Computed values

formula  space group  theory  mean free path of electrons at 300 K [nm]
Ca2LiPd3  R-3m  phonons alone in PBEsol, at 300 K  17.7
Ca4Cd3Pd  P4/mmm  phonons alone in PBEsol, at 300 K  9.1
ZrAs  Fm-3m  phonons alone in r²SCAN, at 300 K  2.7
AuCu3-type In3Th  -  phonons alone in PBEsol, at 300 K  13.2
NaPRu  P4/nmm  phonons alone in PBEsol, at 300 K  16.5
LaY  P63/mmc  phonons alone in PBEsol, at 300 K  2.3
zirconium disilicide  Cmcm  phonons alone in PBEsol, at 300 K  16.5
CuSbSnZr  P4/nmm  phonons alone in PBEsol, at 300 K  17.9